{"compound": "LiNb3O10Sr2", "space_group": "I-4m2", "method": "HSE", "calculated electronic band gap [eV]": 3.01}
{"compound": "CdCl2O2Pb2", "space_group": "C2/m", "method": "HSE", "calculated electronic band gap [eV]": 3.34}
{"compound": "Ca3MgO4", "space_group": "R-3m", "method": "HSE", "calculated electronic band gap [eV]": 5.56}
{"compound": "ZnGeAsP", "space_group": "I212121", "method": "HSE", "calculated electronic band gap [eV]": 1.68}
{"compound": "Ag2BeSnSe4", "space_group": "I-4", "method": "HSE", "calculated electronic band gap [eV]": 1.41}
{"compound": "AlCuGeS4", "space_group": "I-4", "method": "HSE", "calculated electronic band gap [eV]": 2.97}
{"compound": "wurtzite-derived Mg2N3Sb", "method": "DD-r2SCANH with spin-orbit coupling", "calculated electronic band gap [eV]": 3.33}
{"compound": "ordered MgSe0.8S0.2", "space_group": "I-4", "method": "HSE", "calculated electronic band gap [eV]": 3.75}
{"compound": "LiBH3", "space_group": "P21/c", "method": "HSE", "calculated electronic band gap [eV]": 6.37}
{"compound": "AsLaP4", "space_group": "P2_1/m", "system": "start: HSE06", "method": "G₀W₀@HSE06 with spin-orbit coupling", "calculated electronic band gap [eV]": 0.78}
{"compound": "ordered Hf0.75Zr0.25O2", "space_group": "I-42m", "method": "HSE", "calculated electronic band gap [eV]": 6.16}
{"compound": "BiISe", "space_group": "Pnma", "method": "HSE", "calculated electronic band gap [eV]": 2.17, "observed": "optical gap 1.28 eV (optical absorption)"}